Calculated properties

| compound | symmetry | functional | remark | formation energy per atom [eV per atom] | observed |
|---|---|---|---|---|---|
| C1 Nb1 | P6$_{3}$/mmc, hexagonal | GGA-PBEsol | - | -0.62 | C1 Nb1 (cubic, Fm-3m): formation enthalpy = -138.1 kJ/mol (298 K) |
| Ag3InGa2Se6 | I-4 | SOGGA11 | doubtful: it includes the strain energy of another functional's geometry | -0.33 | - |
| Bi1 Hg1 Sn1 | I4mm, tetragonal | RPA@r²SCAN | doubtful: it includes the strain energy of another functional's geometry | 0.12 | - |
| Cu1 I6 Ir1 | C2/m, monoclinic | r²SCAN+D3(BJ) | - | -0.36 | - |
| Ge1 Pb2 Si1 Sr2 | Imma, orthorhombic | MACE-MPA-0 (machine-learned potential) | - | -0.20 | - |
| Ag1 In2 Li1 Se8 Sn2 | Imm2, orthorhombic | r²SCAN | - | -0.62 | - |
| Al2 B1 P4 Y1 | Imm2, orthorhombic | HSE | doubtful: it includes the strain energy of another functional's geometry | -0.23 | - |
| Co4 Ge2 Si2 Zr3 | Immm, orthorhombic | GGA-PBEsol | - | -0.85 | - |